Computed values

aqueous H2O2–F⁻ oxidation of the Ge–H bond of GeH(SiH3)2–H as a molecular model of SiGe (extra explicit H2O: 3, etchant: 1 M and preassociated, oxidation: single-step) was studied in r2SCAN-D4/SMD//B3LYP-D4 (remark: this method missed its lab check), where its G(reactant complex) − G(separated reactants) at 25 °C equals 23.5 kJ/mol, its G_TS − G_reactants (separated reactants) for forming Ge-O and H-O, breaking Ge-H and O-O and transferring H, at 25 °C equals 92.4 kJ/mol and its ΔG of the product complex vs. separated reactants (25 °C) equals -327.5 kJ/mol.

the aqueous cleavage of the Si-C bond of SiH-CH2 at a corner of the cage Si4(CH2)6, whose other corners bear H (a cluster model of SiC) by acid hydrolysis with H3O⁺ (3 further explicit waters, etchant at 1 mol/L, dissociative path) was studied in ωB97M-V/SMD//B3LYP-D4 (remark: this method missed its lab check; probably too high, as the hydronium must stay beside the bond), where its G(reactant complex) − G(separated reactants) at 25 °C equals 34.7 kJ/mol, its ΔG‡(TS1) vs. separated reactants, 3 H transfers, 25 °C equals 167.6 kJ/mol, its free energy of INT1 (bond still intact) relative to isolated reactants at 25 °C equals 159.6 kJ/mol, its relative Gibbs free energy of intermediate 2 at 25 °C (bond broken and not replaced, separated reactants = 0) equals 169.0 kJ/mol and its ΔG of the product complex vs. separated reactants (25 °C) equals -30.6 kJ/mol.

Within ωB97M-V/SMD//B3LYP-D4, the aqueous cleavage of the Si-N bond of Si(OH)3-N(CH3)SiH3 (a cluster model of SiCN) by water (3 further explicit waters, in pure water, associative path) (remark: this method missed its lab check) is found to have a G(reactant complex) − G(separated reactants) at 25 °C of 12.4 kJ/mol, a G_rel of the intermediate (adduct, 25 °C, separated reactants as reference) of 77.6 kJ/mol, a free energy at 25 °C of the transition state TS2 for Si–N cleavage with 3-fold H transfer relative to the reactants at infinite separation of 80.6 kJ/mol and a ΔG of the product complex vs. separated reactants (25 °C) of -21.9 kJ/mol.

the aqueous cleavage of the Si-O bond of SiH3-OH by acid hydrolysis with H3O⁺ (3 further explicit waters, etchant at 1 mol/L, associative path) was studied in ωB97M-V/C-PCM//B3LYP-D4 (remark: this method missed its lab check; probably too high, as the hydronium must stay beside the bond), where its G(reactant complex) − G(separated reactants) at 25 °C equals 25.9 kJ/mol, its G_rel of the intermediate (adduct, 25 °C, separated reactants as reference) equals 41.0 kJ/mol and its ΔG of the product complex vs. separated reactants (25 °C) equals 26.3 kJ/mol.

Within LC-ωPBE-D3(BJ)/SMD//B3LYP-D4, water attack on cluster-modeled ZrO2 (Zr(OH)3-OZr(OH)3) with Zr-O bond rupture in aqueous solution (neat H₂O, hydrolytic route, 6 added explicit H₂O) (remark: this method missed its lab check; includes the metal's uptake of water; the metal may hold too few waters; forms with a further bridge, which can be much lower, were left out) is found to have a G(reactant complex) − G(separated reactants) at 25 °C of -100.2 kJ/mol, a ΔG_TS relative to the free reactants for Zr–O bond scission at 25 °C of -57.4 kJ/mol and a ΔG of the product complex vs. separated reactants (25 °C) of -70.9 kJ/mol.

Within ωB97M-V/C-PCM//B3LYP-D4, the aqueous cleavage of the Ga-O bond of GaCl2(H2O)-OGa(OH)2(H2O) (a cluster model of Ga2O3) by HF with H3O⁺ (3 further explicit waters, etchant at 1 mol/L, its parts already together, a path on which the metal first binds the new group) (remark: this method missed its lab check; includes the metal's uptake of water; the metal may hold too few waters; forms with a further bridge, which can be much lower, were left out) is found to have a G(reactant complex) − G(separated reactants) at 25 °C of -47.4 kJ/mol, a Gibbs energy of activation Δ‡G for TS1 measured from the isolated reactants (formation of the Ga-F bond, 25 °C) of -37.5 kJ/mol, a ΔG(separated reactants → intermediate) at 25 °C, with the bond still intact and a new ligand other than water on the metal of -61.9 kJ/mol and a ΔG of the product complex vs. separated reactants (25 °C) of -52.5 kJ/mol.

Within ωB97M-V/SMD//B3LYP-D4, aqueous Si-N acid hydrolysis of SiF3-NHSiH3 (SiN cluster model) with H3O⁺ (2 additional explicit H₂O, etchant at 1 mol L⁻¹, associative reaction path) (remark: this method missed its lab check) is found to have a G(reactant complex) − G(separated reactants) at 25 °C of 34.2 kJ/mol, a Gibbs energy of activation Δ‡G for TS1 measured from the isolated reactants (formation of the Si-O bond, 25 °C) of 53.5 kJ/mol, a ΔG for forming the first intermediate, an adduct, from the separate reactants at 25 °C of 49.0 kJ/mol, a Gibbs energy ΔG of transition state 2 (transfer of hydrogen) relative to the infinitely separated reactants at 25 °C of 49.4 kJ/mol, a G(INT2, adduct) − G(separated reactants) at 25 °C of 7.1 kJ/mol and a ΔG(TS3, Si–O formation) vs. separated reactants at 25 °C of 22.7 kJ/mol.

Within DLPNO-CCSD(T)/CBS//B3LYP-D4 plus ωB97M-V/SMD solvation, the Si(OH)3-NH2 + NH3 reaction in water (Si–N bond breaking, silicon nitride cluster model) (3 additional explicit H₂O, etchant at 1 mol L⁻¹, associative reaction path) (remark: this method missed its lab check) is found to have a G(reactant complex) − G(separated reactants) at 25 °C of 16.5 kJ/mol, a Gibbs energy of activation Δ‡G for TS1 measured from the isolated reactants (formation of the Si-N bond, 25 °C) of 54.6 kJ/mol, a G_rel of the intermediate (adduct, 25 °C, separated reactants as reference) of 34.0 kJ/mol, a G_rel(TS2) at 25 °C (Si–N bond rupture, isolated reactants = 0) of 55.5 kJ/mol and a ΔG of the product complex vs. separated reactants (25 °C) of 1.6 kJ/mol.

Si–Si oxidation by ClO⁻(aq) in silicon modeled as the SiH(SiH3)(OH)-SiH3 cluster (one-step oxidation, [etchant] = 1 M, 3 extra explicit H2O) was studied in r2SCAN-D4/SMD//B3LYP-D4 (remark: this method missed its lab check), where its G(reactant complex) − G(separated reactants) at 25 °C equals 8.9 kJ/mol, its Gibbs energy of the transition state relative to the separated reactants (2 Si-O bonds form, Si-Si breaks and O-Cl breaks, 25 °C) equals 36.0 kJ/mol and its ΔG of the product complex vs. separated reactants (25 °C) equals -478.7 kJ/mol.

cleavage of the Si–O bond in Si(CH3)2(OH)-OSi(OH)3, a molecular model of low-k organosilicate glass, by aqueous H3PO4 + H3O⁺ (3 extra explicit H2O, [preassociated etchant] = 1 M, associative mechanism) was studied in r2SCAN-D4/SMD//B3LYP-D4 (remark: this method missed its lab check), where its G(reactant complex) − G(separated reactants) at 25 °C equals 11.6 kJ/mol, its Gibbs energy of activation Δ‡G for TS1 measured from the isolated reactants (formation of the Si-O bond, 25 °C) equals 61.7 kJ/mol, its G_rel of the intermediate (adduct, 25 °C, separated reactants as reference) equals 51.3 kJ/mol, its free energy at 25 °C of the transition state TS2 for Si–O cleavage with 2-fold H transfer relative to the reactants at infinite separation equals 94.8 kJ/mol and its ΔG of the product complex vs. separated reactants (25 °C) equals 14.1 kJ/mol.

the cleavage of the In-O bond in In(OH)2(H2O)-OSi(OH)3 (a model cluster for In silicate) by aqueous HCl (route starting with metal binding of the new group, in 1 M pre-associated etchant with 3 extra explicit solvent waters) was studied in PBE0-D3(BJ)/SMD//B3LYP-D4 (remark: this method missed its lab check; includes the metal's uptake of water; the metal may hold too few waters; forms with a further bridge, which can be much lower, were left out), where its G(reactant complex) − G(separated reactants) at 25 °C equals -66.7 kJ/mol, its Gibbs energy of activation Δ‡G for TS1 measured from the isolated reactants (formation of the In-Cl bond, 25 °C) equals -42.9 kJ/mol, its relative free energy ΔG of IM1 at 25 °C (bond still intact, new ligand other than water at the metal centre, separated reactants taken as zero) equals -79.5 kJ/mol, its Gibbs free energy of TS2 (2 H transfers) relative to the separated reactants at 25 °C equals -61.9 kJ/mol, its ΔG of the second intermediate vs. separated reactants (bond intact, new ligand other than H2O on the metal, 25 °C) equals -68.5 kJ/mol and its ΔG(separated reactants → In-O cleavage TS3) at 25 °C equals -56.5 kJ/mol.

Within LC-ωPBE-D3(BJ)/SMD//B3LYP-D4, the aqueous oxidation of the Ge-Si bond of Ge(OH)2-Si on an edge of a ten-atom cage cut from silicon and capped with H, as on a (100) face, with Si elsewhere (a cluster model of SiGe) by HO2⁻ (reactants plus 3 explicit H2O, etchant conc. 1 M, multistep oxidative route) (remark: this method missed its lab check) is found to have a G(reactant complex) − G(separated reactants) at 25 °C of 1.2 kJ/mol, a Gibbs energy of activation Δ‡G for TS1 measured from the isolated reactants (formation of the Si-O bond, 25 °C) of 30.9 kJ/mol, a G(intermediate) − G(separated reactants) with the bond still intact at 25 °C of 8.6 kJ/mol, a Gibbs energy of the second transition state relative to the separated reactants (Ge-O forms, Ge-Si breaks and O-O breaks, 25 °C) of 57.1 kJ/mol and a ΔG of the product complex vs. separated reactants (25 °C) of -418.0 kJ/mol.

Si–Si bond scission by HF2⁻ in water for the silicon model cluster Si(OH)3–SiH2SiH3 (3 additional explicit H₂O, etchant at 1 mol L⁻¹, associative reaction path) was studied in ωB97M-V/SMD//B3LYP-D4 (remark: this method missed its lab check), where its G(reactant complex) − G(separated reactants) at 25 °C equals 8.7 kJ/mol, its Gibbs energy of activation Δ‡G for TS1 measured from the isolated reactants (formation of the Si-F bond, 25 °C) equals 51.3 kJ/mol, its G_rel of the intermediate (adduct, 25 °C, separated reactants as reference) equals 24.6 kJ/mol, its Gibbs energy ΔG of the second TS (silicon–silicon bond cleavage and hydrogen transfer) relative to the separate reactants at 25 °C equals 44.0 kJ/mol and its ΔG of the product complex vs. separated reactants (25 °C) equals -110.3 kJ/mol.

the HF2⁻/NH4⁺ etching of the Ge-H bond of the GeH(SiH3)2-H cluster (model for SiGe) in water (extra explicit H2O: 3, etchant: 1 mol/L, preassociated, pathway: direct, no adduct) was studied in ωB97M-V/C-PCM//B3LYP-D4 (remark: this method missed its lab check), where its G(reactant complex) − G(separated reactants) at 25 °C equals 36.5 kJ/mol, its ΔG_TS relative to the free reactants at 25 °C (Ge–F formed, Ge–H broken, H transferred) equals 139.8 kJ/mol and its ΔG of the product complex vs. separated reactants (25 °C) equals 25.6 kJ/mol.

Si–Si oxidation by HO2⁻(aq) in silicon modeled as the Si(OH)3-SiH2SiH3 cluster (reactants plus 3 explicit H2O, etchant conc. 1 M, multistep oxidative route) was studied in LC-ωPBE-D3(BJ)/SMD//B3LYP-D4 (remark: this method missed its lab check), where its G(reactant complex) − G(separated reactants) at 25 °C equals -17.2 kJ/mol, its Gibbs energy of activation Δ‡G for TS1 measured from the isolated reactants (formation of the Si-O bond, 25 °C) equals 20.4 kJ/mol, its G_rel of the intermediate (adduct, 25 °C, separated reactants as reference) equals 6.7 kJ/mol, its Gibbs free energy of TS2 (Si–O formation, Si–Si and O–O cleavage, H transfer) relative to the separated reactants at 25 °C equals 47.0 kJ/mol and its ΔG of the product complex vs. separated reactants (25 °C) equals -536.3 kJ/mol.

the Si–N bond-breaking reaction between HF2⁻ and a cluster mimicking silicon nitride (SiF3-N(SiH3)2) under aqueous conditions (associative path, 1 extra explicit water, 1 M etchant) was studied in DLPNO-CCSD(T)/CBS//B3LYP-D4 plus ωB97M-V/SMD solvation (remark: this method missed its lab check; with so few waters the separated reactants lie too high, so the etchant seems too reactive), where its G(reactant complex) − G(separated reactants) at 25 °C equals 40.7 kJ/mol, its ΔG for forming the first intermediate, an adduct, from the separate reactants at 25 °C equals -23.1 kJ/mol, its ΔG(isolated reactants → TS2) at 25 °C (Si-O formation and 2 H transfers in TS2) equals 26.3 kJ/mol, its G(INT2, adduct) − G(separated reactants) at 25 °C equals -22.2 kJ/mol, its ΔG(separated reactants → Si-N cleavage TS3) at 25 °C equals -24.7 kJ/mol and its ΔG of the product complex vs. separated reactants (25 °C) equals -66.7 kJ/mol.

the aqueous GaCl2(H2O)-NHGa(OH)2(H2O) + HCl reaction (Ga–N cleavage, GaN cluster model) (route starting with metal binding of the new group, in 1 M pre-associated etchant with 3 extra explicit solvent waters) was studied in LC-ωPBE-D3(BJ)/SMD//B3LYP-D4 (remark: this method missed its lab check; includes the metal's uptake of water; the metal may hold too few waters; forms with a further bridge, which can be much lower, were left out), where its G(reactant complex) − G(separated reactants) at 25 °C equals -20.1 kJ/mol, its Gibbs energy of activation Δ‡G for TS1 measured from the isolated reactants (formation of the Ga-Cl bond, 25 °C) equals 6.6 kJ/mol, its ΔG(separated reactants → intermediate) at 25 °C, with the bond still intact and a new ligand other than water on the metal equals -35.9 kJ/mol, its G_rel(TS2) at 25 °C (Ga–N bond rupture, isolated reactants = 0) equals 38.5 kJ/mol and its ΔG of the product complex vs. separated reactants (25 °C) equals -54.1 kJ/mol.

the aqueous cleavage of the Si-O bond of Si(OH)3-OGe(OH)3 (a cluster model of SiGe's oxide) by HO2⁻ (keeping its O-O bond) (3 additional explicit H₂O, etchant at 1 mol L⁻¹, associative reaction path) was studied in ωB97M-V/C-PCM//B3LYP-D4 (remark: this method missed its lab check), where its G(reactant complex) − G(separated reactants) at 25 °C equals -26.5 kJ/mol, its Gibbs energy of activation Δ‡G for TS1 measured from the isolated reactants (formation of the Si-O bond, 25 °C) equals 2.1 kJ/mol, its G_rel of the intermediate (adduct, 25 °C, separated reactants as reference) equals -6.3 kJ/mol, its G_rel(TS2) at 25 °C (Si–O bond rupture, isolated reactants = 0) equals 27.6 kJ/mol and its ΔG of the product complex vs. separated reactants (25 °C) equals -12.5 kJ/mol.

Within r2SCAN-D4/SMD//B3LYP-D4, the oxidation of the Si-Si bond of SiF2-Si by H2O2 with F⁻ in water, on an edge of a ten-atom silicon cage capped with H as on a (100) face (cluster model) (stepwise oxidation mechanism, with 3 additional explicit waters, etchant as a preformed complex at 1 M) (remark: this method missed its lab check) is found to have a G(reactant complex) − G(separated reactants) at 25 °C of 8.7 kJ/mol, a Gibbs energy of activation Δ‡G for TS1 measured from the isolated reactants (formation of the Si-F bond, 25 °C) of 13.0 kJ/mol, a G_rel of the intermediate (adduct, 25 °C, separated reactants as reference) of -8.2 kJ/mol, a Gibbs energy of the second transition state relative to the separated reactants (2 Si-O bonds form, Si-Si breaks, O-O breaks and 3 H transfers, 25 °C) of 4.1 kJ/mol and a ΔG of the product complex vs. separated reactants (25 °C) of -524.8 kJ/mol.

Within PBE0-D3(BJ)/SMD//B3LYP-D4, the aqueous-phase reaction of HF2⁻ and NH4⁺ with the silicon cluster model SiH(SiH3)(OH)-SiH3 that breaks the Si–Si bond (3 extra explicit H2O, [preassociated etchant] = 1 M, associative mechanism) (remark: this method missed its lab check) is found to have a G(reactant complex) − G(separated reactants) at 25 °C of 16.1 kJ/mol, a ΔG_TS1 vs. isolated reactants (Si–F bond making plus 2 H transfers, T = 25 °C) of 61.2 kJ/mol, a G_rel of the intermediate (adduct, 25 °C, separated reactants as reference) of 39.4 kJ/mol, a ΔG(TS2) vs. separated reactants (Si–Si cleavage, 3 H transfers, 25 °C) of 82.8 kJ/mol and a ΔG of the product complex vs. separated reactants (25 °C) of -72.6 kJ/mol.

the aqueous cleavage of the Al-P bond of Al(OH)2(H2O)-PH2 (a cluster model of AlP) by water (3 further explicit waters, in pure water, hydrolysis) was studied in ωB97M-V/C-PCM//B3LYP-D4 (remark: this method missed its lab check; includes the metal's uptake of water; the metal may hold too few waters), where its G(reactant complex) − G(separated reactants) at 25 °C equals -25.2 kJ/mol, its relative free energy of the transition state with respect to the separated reactants, Al-P scission and H transfer at 25 °C equals 30.2 kJ/mol and its ΔG of the product complex vs. separated reactants (25 °C) equals -96.1 kJ/mol.

the aqueous oxidation of the Si-H bond of Si-H at a corner of a ten-atom cage cut from silicon and capped with H, as on a (111) face (a cluster model of silicon) by H2O2 with HF (extra explicit H2O: 3, etchant: 1 M and preassociated, oxidation: single-step) was studied in ωB97M-V/SMD//B3LYP-D4 (remark: this method missed its lab check), where its G(reactant complex) − G(separated reactants) at 25 °C equals 25.8 kJ/mol, its Gibbs energy barrier at 25 °C measured from the free reactants (Si-H and O-O bond scission, Si-O and H-O bond formation, transfer of 4 H) equals 144.7 kJ/mol and its ΔG of the product complex vs. separated reactants (25 °C) equals -383.9 kJ/mol.

Within PBE0-D3(BJ)/SMD//B3LYP-D4, the aqueous cleavage of the Si-H bond of SiH(GeH3)(OH)-H (a cluster model of SiGe) by water (3 further explicit waters, in pure water, associative path) (remark: this method missed its lab check) is found to have a G(reactant complex) − G(separated reactants) at 25 °C of 10.6 kJ/mol, a ΔG_TS1 vs. isolated reactants (Si–O bond making plus 2 H transfers, T = 25 °C) of 78.6 kJ/mol, a G_rel of the intermediate (adduct, 25 °C, separated reactants as reference) of 78.2 kJ/mol, a G(TS2) − G(separated reactants) for the Si–H bond-breaking and H-transfer step at 25 °C of 93.8 kJ/mol and a ΔG of the product complex vs. separated reactants (25 °C) of -63.9 kJ/mol.

the cleavage of the Si–O bond by aqueous HF2⁻ in the Si(OSiH3)F2-OSiH3 cluster model of SiO2 (no added explicit waters, c(etchant) = 1 mol dm⁻³, via an associative pathway) was studied in LC-ωPBE-D3(BJ)/SMD//B3LYP-D4 (remark: this method missed its lab check; with so few waters the separated reactants lie too high, so the etchant seems too reactive), where its G(reactant complex) − G(separated reactants) at 25 °C equals 19.1 kJ/mol, its Gibbs energy of activation Δ‡G for TS1 measured from the isolated reactants (formation of the Si-F bond, 25 °C) equals 20.4 kJ/mol, its ΔG for forming the first intermediate, an adduct, from the separate reactants at 25 °C equals -1.5 kJ/mol, its Gibbs free energy of TS2 (Si–F bond formation with H transfer) relative to the separated reactants at 25 °C equals 65.2 kJ/mol, its G(INT2, adduct) − G(separated reactants) at 25 °C equals 3.9 kJ/mol and its Gibbs energy ΔG at 25 °C of the third intermediate (an adduct) referenced to infinitely separated reactants equals 1.9 kJ/mol.